DFT results

Formula, Space group, Functional, Result
LiCrP2S6, C2/c, r²SCAN+rVV10 shifted to the HSE06 gap, long-wavelength limit of the optical refractive index n_∞ 2.41; high-frequency relative permittivity 5.83; optical constant n at 589 nm 2.56; birefringence in the long-wavelength limit 0.216; refractive-index anisotropy at 589 nm 0.272; Abbe number V_d 12
MnGeBr4, C2/m, r²SCAN+U+rVV10 shifted to the HSE06 gap, long-wavelength limit of the optical refractive index n_∞ 2.20; high-frequency relative permittivity 4.85; optical constant n at 589 nm 2.31; birefringence in the long-wavelength limit 0.108; refractive-index anisotropy at 589 nm 0.131; Abbe number V_d 15
V4MnCu3O14, P1, r²SCAN+U shifted to the HSE06 gap, long-wavelength limit of the optical refractive index n_∞ 2.20; high-frequency relative permittivity 4.82; optical constant n at 589 nm 3.01; birefringence in the long-wavelength limit 0.316; refractive-index anisotropy at 589 nm 1.590; direct absorption edge (α = 1 μm⁻¹) 2.11 eV
Na2LiCaCl5, Cmc21, r²SCAN+rVV10 shifted to the HSE06 gap, long-wavelength limit of the optical refractive index n_∞ 1.64; high-frequency relative permittivity 2.68; optical constant n at 589 nm 1.66; birefringence in the long-wavelength limit 0.011; refractive-index anisotropy at 589 nm 0.012; Abbe number V_d 46
CaP, P-6m2, r²SCAN shifted to the HSE06 gap, long-wavelength limit of the optical refractive index n_∞ 2.79; high-frequency relative permittivity 7.80; optical constant n at 589 nm 3.49; birefringence in the long-wavelength limit 0.801; refractive-index anisotropy at 589 nm 1.757; direct absorption edge (α = 1 μm⁻¹) 2.10 eV
MoKH2Cl8, P-1, r²SCAN+U+rVV10 shifted to the HSE06 gap, long-wavelength limit of the optical refractive index n_∞ 1.96; high-frequency relative permittivity 3.83; optical constant n at 589 nm 2.33; birefringence in the long-wavelength limit 0.219; refractive-index anisotropy at 589 nm 0.573; direct absorption edge (α = 1 μm⁻¹) 2.08 eV
AlCoLiF6, P4_2nm, r²SCAN+U shifted to the HSE06 gap, long-wavelength limit of the optical refractive index n_∞ 1.44; high-frequency relative permittivity 2.08; optical constant n at 589 nm 1.45; birefringence in the long-wavelength limit 0.018; refractive-index anisotropy at 589 nm 0.018; Abbe number V_d 100
CdCoPuO6, P-31c, r²SCAN+U shifted to the HSE06 gap, long-wavelength limit of the optical refractive index n_∞ 2.46; high-frequency relative permittivity 6.03; optical constant n at 589 nm 2.66; birefringence in the long-wavelength limit 0.269; refractive-index anisotropy at 589 nm 0.323; direct absorption edge (α = 1 μm⁻¹) 2.55 eV
NaCrCO7S, P2_1, r²SCAN+U shifted to the HSE06 gap, long-wavelength limit of the optical refractive index n_∞ 1.64; high-frequency relative permittivity 2.68; optical constant n at 589 nm 1.66; birefringence in the long-wavelength limit 0.168; refractive-index anisotropy at 589 nm 0.181; Abbe number V_d 45
Pu2CeRb3O9, Cm, r²SCAN shifted to the HSE06 gap, long-wavelength limit of the optical refractive index n_∞ 2.17; high-frequency relative permittivity 4.71; optical constant n at 589 nm 2.44; birefringence in the long-wavelength limit 0.141; refractive-index anisotropy at 589 nm 0.426; direct absorption edge (α = 1 μm⁻¹) 2.27 eV
InTe, P6_3/mmc, r²SCAN+rVV10 shifted to the HSE06 gap, long-wavelength limit of the optical refractive index n_∞ 2.97; high-frequency relative permittivity 8.82; optical constant n at 589 nm 3.45; birefringence in the long-wavelength limit 0.126; refractive-index anisotropy at 589 nm 0.092; direct absorption edge (α = 1 μm⁻¹) 1.32 eV
AgBaPS4, I-4, r²SCAN+rVV10 shifted to the HSE06 gap, long-wavelength limit of the optical refractive index n_∞ 2.17; high-frequency relative permittivity 4.70; optical constant n at 589 nm 2.27; birefringence in the long-wavelength limit 0.189; refractive-index anisotropy at 589 nm 0.213; Abbe number V_d 16
PuI2F, R3m, r²SCAN+rVV10 shifted to the HSE06 gap, long-wavelength limit of the optical refractive index n_∞ 2.08; high-frequency relative permittivity 4.32; optical constant n at 589 nm 2.17; birefringence in the long-wavelength limit 0.041; refractive-index anisotropy at 589 nm 0.039; direct absorption edge (α = 1 μm⁻¹) 2.63 eV
ThInRbBr6, P-31c, r²SCAN+rVV10 shifted to the HSE06 gap, long-wavelength limit of the optical refractive index n_∞ 1.81; high-frequency relative permittivity 3.29; optical constant n at 589 nm 1.86; birefringence in the long-wavelength limit 0.062; refractive-index anisotropy at 589 nm 0.074; Abbe number V_d 23
GaFr2Cl5, I4mm, r²SCAN+rVV10 shifted to the HSE06 gap, long-wavelength limit of the optical refractive index n_∞ 1.67; high-frequency relative permittivity 2.78; optical constant n at 589 nm 1.69; birefringence in the long-wavelength limit 0.028; refractive-index anisotropy at 589 nm 0.032; Abbe number V_d 45
Sn2Sr6O, P2_1/c, r²SCAN shifted to the HSE06 gap, long-wavelength limit of the optical refractive index n_∞ 3.80; high-frequency relative permittivity 14.4; optical constant n at 589 nm 3.81; birefringence in the long-wavelength limit 0.030; refractive-index anisotropy at 589 nm 0.198; direct absorption edge (α = 1 μm⁻¹) 0.72 eV
HgCuTlS2, P2/c, r²SCAN+rVV10 shifted to the HSE06 gap, long-wavelength limit of the optical refractive index n_∞ 2.96; high-frequency relative permittivity 8.78; optical constant n at 589 nm 3.86; birefringence in the long-wavelength limit 0.598; refractive-index anisotropy at 589 nm 1.784; direct absorption edge (α = 1 μm⁻¹) 1.71 eV
Bi2InRhO6, P21/c, r²SCAN shifted to the HSE06 gap, long-wavelength limit of the optical refractive index n_∞ 2.56; high-frequency relative permittivity 6.54; optical constant n at 589 nm 2.77; birefringence in the long-wavelength limit 0.128; refractive-index anisotropy at 589 nm 0.216; direct absorption edge (α = 1 μm⁻¹) 2.30 eV
RuAlSrO6, P312, r²SCAN shifted to the HSE06 gap, long-wavelength limit of the optical refractive index n_∞ 2.71; high-frequency relative permittivity 7.37; optical constant n at 589 nm 2.09; birefringence in the long-wavelength limit 0.429; refractive-index anisotropy at 589 nm 1.125; direct absorption edge (α = 1 μm⁻¹) 1.36 eV
V2MgBr6, C2/m, r²SCAN+U+rVV10 shifted to the HSE06 gap, long-wavelength limit of the optical refractive index n_∞ 1.91; high-frequency relative permittivity 3.66; optical constant n at 589 nm 1.95; birefringence in the long-wavelength limit 0.052; refractive-index anisotropy at 589 nm 0.059; Abbe number V_d 34
K2TlUBr8, P2/m, r²SCAN+U shifted to the HSE06 gap, long-wavelength limit of the optical refractive index n_∞ 2.03; high-frequency relative permittivity 4.10; optical constant n at 589 nm 1.95; birefringence in the long-wavelength limit 0.570; refractive-index anisotropy at 589 nm 0.290; direct absorption edge (α = 1 μm⁻¹) 1.07 eV
CdRbBr2F, P2_1/m, r²SCAN+rVV10 shifted to the HSE06 gap, long-wavelength limit of the optical refractive index n_∞ 1.78; high-frequency relative permittivity 3.17; optical constant n at 589 nm 1.82; birefringence in the long-wavelength limit 0.077; refractive-index anisotropy at 589 nm 0.088; Abbe number V_d 30
Sr10As6O24S, P-3, r²SCAN shifted to the HSE06 gap, long-wavelength limit of the optical refractive index n_∞ 1.75; high-frequency relative permittivity 3.06; optical constant n at 589 nm 1.77; birefringence in the long-wavelength limit 0.000; refractive-index anisotropy at 589 nm 0.001; Abbe number V_d 45
CuLi2O2F, C2/m, r²SCAN shifted to the HSE06 gap, long-wavelength limit of the optical refractive index n_∞ 2.05; high-frequency relative permittivity 4.21; optical constant n at 589 nm 2.18; birefringence in the long-wavelength limit 0.719; refractive-index anisotropy at 589 nm 0.867; direct absorption edge (α = 1 μm⁻¹) 2.94 eV